Computed values

formula  symmetry  theory  mean first-shell distance at the Cu site [Å]
Al4Cu6Rh3Ag3  Cm, #8  PBEsol  2.715
SnCu6Sr2  C2/m, #12  r2SCAN  2.665
Cu3K2Br5  C2/m, #12  r2SCAN  2.613